Computed values

DFT-PBEsol predicts that the (100) surface plane of VMn2Al5 intermetallic [I4/mmm] (9.5 Å film) has an electronic density of states near the Fermi level (within about 0.2 eV) of 0.460 states/eV per atom, a spin polarization ratio near the Fermi energy of -20.10 % and a max. atomic spin moment ms of 2.966 Bohr magnetons. DFT-PBEsol gives the (11-20) surface plane of ordered HfSb0.5As0.25P0.25 [P-3m1] (5.7 Å film) a WF of 4.15 eV.